First-principles data

transition-state theory on rev-vdW-DF2//r2SCAN+rVV10 (no better than guessing on published processes) gives the initial uptake of ZrCl4 with no inhibitor on uncovered TiN(100) compared with amorphous SiO2 having an OH density of 4.1 nm⁻² (precursor at 10 Pa) (remark: this method missed its lab check on sticking probabilities; first steps on ideal surfaces, not a film's selectivity; one patch of a glass that a learned potential made; the slab has a lower form; this approach missed its lab check on selectivity; uptake on TiN(100) may be too high) an orders of magnitude in uptake-rate ratio, TiN(100) over SiO2, at 150 °C of 0.1, an orders of magnitude in uptake-rate ratio, TiN(100) over SiO2, at 250 °C of 0.5 and an orders of magnitude in uptake-rate ratio, TiN(100) over SiO2, at 350 °C of 1.1.